First-principles data

the reaction Ru(CH2CHCH2)2(cod)* → Ru(CH2CHCH2)(cod)* + CH2CHCH2* on Ru(0001) precovered with 7.5 CO per nm², 1.59 nm² cell, cod: 1,5-cyclooctadiene | harmonic transition-state theory on RPBE//rev-vdW-DF2 (remark: the barrier may be too high, as the path starts above the reactants' lowest state; the saddle has no imaginary mode on a rigid slab; a lower path may have been missed; any barrier to entering the layer is left out; the saddle is mainly another motion than the bond's breaking; may be too fast, as any rise to the separated fragments isn't counted) | log10 of the reaction probability per collision from the gas (300 °C, if the layer doesn't block it): -19.9
Ruddlesden-Popper Ca5Hf4O13, stress-free, space group Cmc21 | r2SCAN+rVV10 (remark: not checked against measurements) | share of O in the valence band edge: 0.93 | share of Hf in the conduction band edge: 0.80 | share of Ca in the conduction band edge: 0.13 | share of O in the conduction band edge: 0.07
the gas-phase protolysis Rh(C2H4)2Cp + CH3SH → Rh(C2H4)2(CH3S) + CpH | transition-state theory with Eckart tunneling on PBE0-D3(BJ)//ωB97X-D3(BJ) (remark: the same calculation in ωB97M-V missed its lab check on rates; part of the path wasn't followed, so the barrier may be higher) | log10 of the rate constant in cm³ molecule⁻¹ s⁻¹ (100 °C, high-pressure limit): -27.1 | log10 of the rate constant in cm³ molecule⁻¹ s⁻¹ (200 °C, high-pressure limit): -24.4 | log10 of the rate constant in cm³ molecule⁻¹ s⁻¹ (300 °C, high-pressure limit): -22.7 | log10 of the rate constant in cm³ molecule⁻¹ s⁻¹ (400 °C, high-pressure limit): -21.4
Zn/Zr co-substituted GaN in the layered hexagonal phase, kept flat, with cation-site fractions of 16.7% and 16.7%, respectively, pinned to the wurtzite polymorph's (0001) surface mesh, biaxial in-plane strain of -2%, cation disorder from a single Ga₃₂Zn₈Zr₈N₄₈ SQS | LDA (remark: not checked against measurements) | energy relative to the wurtzite film: 457.5 meV per formula unit
cubic boron nitride, Mg_{B} defect, charge 0, spin 1/2, about C3v symmetry, nucleus: N with 3 B at 1.53 Å and 1 Mg at 1.87 Å, with the most spin | PBEsol on HSE06 geometries | isotropic ¹⁴N hyperfine coupling a: 8.39 MHz | axial ¹⁴N hyperfine coupling b (A∥ = a + 2b): 14.1 MHz | quadrupole coupling eQVzz/h of ¹⁴N: -0.83 MHz | net spin on the atom (in its Voronoi cell): 0.252 electrons
hydroxyl-covered hexagonal La₂O₃(0001) bearing 10.0 OH groups per square nanometer, surface O atom (bonded to 5 La; 3.3 Å below the adsorbate-free surface's top heavy atom) beside the adsorbed product of the step O-AlCl2* + H2O → O-AlCl(OH)* + HCl (earlier: AlCl3 monomer binds at O-H and loses Cl as HCl), adsorbate coverage of 0.83 per nm² | r2SCAN+rVV10 (remark: one of several forms of this termination; the surface is metastable, as it has a lower form; the product may have lower forms) | shortest bond length O-La: 2.45 Å | longest bond length O-La: 2.99 Å
second intermediate in the aqueous cleavage of the Si-N bond of Si(NH2)2(OH)-N(SiH3)2 (a cluster model of silicon nitride) by HF with H3PO4, 3 further explicit waters, etchant at 1 mol/L, its parts already together, associative path; at this point: adduct | B3LYP-D4/C-PCM | Si-N distance (bond to the leaving group): 1.745 Å
diamond cubic Si (Fd-3m), Pd on Si's site next to interstitial H, in its lowest form at each charge | DD-r2SCAN (remark: the spin is unsure) | relaxation volume (charge -1, Fermi level at the valence band top): 0.2 Å³ | relaxation volume (charge -1, Fermi level at the conduction band bottom): 2.9 Å³ | slope of the formation energy with tensile biaxial strain in the (001) plane (charge -1, Fermi level at the valence band top, minimum over orientations): -53 meV/% | slope of the formation energy with tensile biaxial strain in the (001) plane (charge -1, Fermi level at the valence band top, maximum over orientations): 36 meV/% | slope of the formation energy with tensile strain under uniaxial stress along [110] (charge -1, Fermi level at the valence band top, minimum over orientations): -66 meV/% | slope of the formation energy with tensile strain under uniaxial stress along [110] (charge -1, Fermi level at the valence band top, maximum over orientations): 78 meV/%
reactant complex of the gas-phase silylation Cu(iPr-amd) + SiH2Cl2 → Cu(SiHCl2) + HiPr-amd, singlet; HiPr-amd: N,N'-diisopropylacetamidine, iPr-amd: N,N'-diisopropylacetamidinate | r2SCAN-D4//ωB97X-D3(BJ) (remark: not checked against measurements) | enthalpy at 298 K relative to the separated reactants: -131.0 kJ/mol
monoclinic ZrO2 (P21/c), Ta on Zr's site next to Y on Zr's site, in its lowest form at each charge | HSEsol (remark: its two charges lie on unlike sites or axes; not checked against measurements) | transition level above valence band (0/-1): 4.82 eV | pressure coefficient of the transition level's height above the valence band (0/-1): 21 meV/GPa | pressure coefficient of the transition level's depth below the conduction band (0/-1): -14 meV/GPa
hydroxylated α-cristobalite SiO₂(101) (single silanols, 4.9 OH/nm²), reaction O-AlMeCl* + H → O-AlMe* + HCl (ligand's removal by a hydrogen atom; following O-H* + AlMe2Cl → O-AlMeCl* + CH4; the grafted Al is bonded to one O and one OH of the surface), calculated in a cell of 1.63 square nanometers | r2SCAN+rVV10 | H-Cl distance at the transition state (a bond that the reaction forms): 1.40 Å | Al-Cl distance at the transition state (a bond that the reaction breaks): 2.76 Å
gaseous W(CO)2(NO), name: dicarbonyl(nitrosyl)tungsten | G0W0@ωB97X-D3(BJ)//ωB97X-D3(BJ) (remark: not checked against measurements) | binding energy of occupied level 13 (counted from the highest, with levels of like energy grouped): 21.6 eV | binding energy of occupied level 14 (counted from the highest, with levels of like energy grouped): 33.8 eV | binding energy of occupied level 15 (counted from the highest, with levels of like energy grouped): 34.7 eV
amorphous In-Zn mixed oxide with a molar In-to-Zn ratio of 1:3, O atom (bonded to 2 In and 2 Zn; 2.99 Å from the defect) at interstitial H (charge +1; as a hydroxyl; nearest metals Zn at 2.4 Å, Zn at 2.4 Å, Zn at 2.6 Å, Zn at 2.6 Å and In at 2.6 Å) | r²SCAN (remark: such values missed their lab check; a learned potential made the glass) | quadrupole coupling C_Q of ¹⁷O: 2.76 MHz | field-gradient asymmetry η: 0.57
bare Cu(100), ordered monolayer of the alcohol C18H38O (R-OH → RO* + ½ H2, R = octadecyl), 5.26 molecules per nm², 2 per cell | rev-vdW-DF2 (remark: this kind of calculation missed its lab check) | monolayer thickness (from the uncoated surface's top atom to the molecules', not counting H): 21.6 Å
OSG (SiCOH) with a Si-CH₂-Si to Si-O-Si ratio of 1:3 (Si₃₂C₁₆O₄₈H₃₂ cell), reaction Si-C + H2S → Si-SH + H-C of one molecule with one Si-C bond, for one representative 1.86 Å Si–C bond, attacked Si coordinated by 2 O and 2 C, leaving C by 2 H and 2 Si, at 107°, 110° and 115° to the breaking bond | rev-vdW-DF2 on r2SCAN+rVV10 geometries (remark: barely checked against measurements; the glass is a bond-switching model; probably about 0.2 eV too low, to judge by coupled cluster on molecules) | transition-state energy (relative to the free gas and the empty glass): 2.59 eV | activation barrier (from the molecule's lowest state beside the bond): 3.05 eV
PtAl₂ (platinum dialuminide) (Fm-3m), Re diffusion via vacancies, Al-substitutional, in a pair with V_Al, rich limits at Δμi = 0 or zero vacancy formation energy, whichever is reached first, without other compounds | r²SCAN (remark: this method missed its lab check; a structure wasn't relaxed in its final electronic state; diffusion in real samples may be far faster) | activation energy of diffusion with equilibrium vacancies (Pt-rich): 2.80 eV | activation energy of diffusion with equilibrium vacancies (Al-rich): 4.25 eV
amorphous HfO2 with 6.7 OH per nm², surface O atom (bonded to 3 Hf; 3.9 Å below the adsorbate-free surface's top heavy atom) beside intact adsorbed Ta(NMe2)5, coverage 0.84 per nm² | PBEsol ΔSCF on r2SCAN+rVV10 geometries (remark: its lab check passed, but had no case like this; one small patch, and a learned potential made the glass; a bond of the surface opens) | core-level O 1s binding energy (from the vacuum level of the adsorbate-free surface, calibrated to one measured line): 534.39 eV | core-level O 1s binding-energy shift (relative to the substrate's own line): -0.12 eV
ZrN (zirconium(III) nitride) (Fm-3m), relaxed [100] tensile loading at a fixed hydrostatic pressure of 8 GPa, with the pressurized crystal as the stress and strain reference | r²SCAN (remark: past the first instability in r2SCAN) | stiffness of the softest long-wavelength acoustic wave (at 10% tensile strain): 74.8 GPa | stiffness of the softest long-wavelength acoustic wave (at 12.5% tensile strain): 21.8 GPa
the reaction chd* → cyclo[CH2CHCHCHCHCH]* + H* on Rh(111) precovered with 1.3 hfac per nm², 1.57 nm² cell, chd: 1,3-cyclohexadiene, hfac: hexafluoroacetylacetonate | r2SCAN+rVV10//rev-vdW-DF2 (remark: the same calculation in rev-vdW-DF2 missed its lab check on clean surfaces' barriers; the slab's lower magnetic state isn't used) | activation barrier from the adsorbed reactant: 0.22 eV
O on the N site of a two-Si-coordinated N dangling bond near the interface of Si₃N₄ on the polar surfaces of GaN, 2.7 Å into amorphous Si₃N₄ from interface 1 (Ga face, (0001), of GaN) | HSE06 (remark: one site in one model) | net spin moment (charge state 0): 0.00 μB | length of the O atom's shortest bond, to Si (charge state 0): 1.641 Å | intrinsic atomic orbital (IAO) charge of the O atom (charge state 0): -0.89 e
amorphous In-Ga mixed oxide with a molar In-to-Ga ratio of 1:1, O atom (neighbours Ga at 2.09 Å (which has 5 O), In at 2.13 Å (5 O), In at 2.25 Å (5 O), In at 2.51 Å (6 O)), quenched, defect-free, sample ID 8, 1 eV broadening applied, energy calibrant: measured ZnO peak | r2SCAN with a full core hole (remark: not checked against measurements; a learned potential made the glass) | peak cross-section of the O K-edge absorption (1st of 3 peaks): 1.00 Mb | peak cross-section of the O K-edge absorption (2nd of 3 peaks): 0.84 Mb | peak cross-section of the O K-edge absorption (3rd of 3 peaks): 0.64 Mb
TaN (tantalum(III) nitride) (P-6m2), free-standing (0001) nanofilm (thickness 1.3 nm), 9 atomic layers thick, Ta-terminated top and bottom, top side covered with 6.7 ordered O adatoms per nm², current in the [11-20] direction at 300 K | RPBE on rescaled r2SCAN geometries (remark: not checked against measurements; a slightly lower magnetic state may exist) | ballistic conductance per width: 7.98 G₀/nm | ballistic conductance per cross-sectional area: 0.472 ×10¹⁵ S/m² | ratio to the bulk's ballistic conductance per area: 11.4 | ratio to the bulk's conductivity (at the same constant relaxation time): 10.6
4H-carborundum, B_{C}–P_{Si} complex, 4H polytype, charge +1, spin 1/2, on the quasi-cubic site of C and the quasi-cubic site of Si, about C1 symmetry, nucleus: Si with 3 C at 1.88 to 1.90 Å and 1 B at 1.95 Å, 1.95 Å from the atom with the most spin | PBEsol on HSE06 geometries | net spin on the atom (in its Voronoi cell): 0.004 electrons
amorphous Ga-Zn oxide (Ga:Zn = 1:2), O atom (bonded to 1 Ga and 2 Zn; 2.99 Å from the defect) at interstitial H (charge -1; as H on metal; nearest metals Ga at 1.6 Å, Ga at 2.4 Å, Zn at 3.0 Å, Zn at 3.2 Å and Zn at 3.3 Å) | r²SCAN (remark: not checked against measurements; a learned potential made the glass; usually not the lowest form at this charge; includes a lasting rearrangement of the glass; without the cell's charged background, about 0.2 eV higher per unit of positive charge; with the core hole its sign may differ) | initial-state O 1s binding-energy shift (relative to its element's mean in the defect-free film): -0.27 eV | initial-state O 1s binding-energy shift (relative to the same atom without the defect): 0.10 eV